ωB97M(2) with measured sublimation enthalpies run on reaction Ir(cod)Cp(g) + 67/2 H2O2(g) → Ir(s) + 12 CO2(g) + CO(g) + 42 H2O(g), cod: 1,5-cyclooctadiene (remark: the same calculation in ωB97M-V missed its lab check) finished: ΔH_298K for the reaction = -109.87 eV
ωB97M(2) with measured sublimation enthalpies and rev-vdW-DF2's formation energy of the solid run on the reaction Co(iPr-dad)2(g) + 4 SiH3Cl(g) → CoSi2(s) + 2 CH3CCH(g) + 2 SiCl2(g) + 3 C2H4(g) + 4 HCN(g) + 10 H2(g), iPr-dad: 1,4-diisopropyl-1,4-diazabutadiene (remark: the same calculation in ωB97M-V missed its lab check) finished: ΔH_298K for the reaction = 12.57 eV
ωB97M(2) with measured sublimation enthalpies run on reaction Ni(iPr-dad)2(g) + 1/2 CH3OH(g) + 12 O2(g) → Ni(s) + 12 CO2(g) + 4 HCN(g) + 1/2 CO(g) + 15 H2(g), iPr-dad: 1,4-diisopropyl-1,4-diazabutadiene (remark: the same calculation in ωB97M-V missed its lab check) finished: ΔH_298K for the reaction = -41.77 eV
ωB97M(2) with measured sublimation enthalpies and rev-vdW-DF2's formation energy of the solid run on the reaction TiF4(g) + 37/12 SiH3CH3(g) → TiSi2(s) + 1/3 SiF3CH3(g) + 3/4 SiF4(g) + 13/4 H2(g) + 11/4 CH4(g) (remark: the same calculation in ωB97M-V missed its lab check) finished: ΔH_298K for the reaction = -2.89 eV
ωB97M-V with measured sublimation enthalpies and rev-vdW-DF2's formation energy of the solid run on conversion of MoCl5(g) and 9/2 SiH3N(CH3)2(g) into MoSi2(s), 9/2 CH3NCH2(g), 5/2 SiCl2(g) and 9 H2(g) (remark: this method missed its lab check) finished: ΔH_298K for the reaction = 3.21 eV
CCSD(T) with measured sublimation enthalpies run on reaction Ru(C2H5)Cp(CO)2(g) + 5/2 HCHO(g) → Ru(s) + 7/2 C2H2(g) + 9/2 CO(g) + 4 H2(g) finished: ΔH_298K for the reaction = 8.28 eV